Calculated properties

Zr3GeO8 in I-42m, tetragonal; DFT-r2SCAN; calculated bandgap energy: 4.60 eV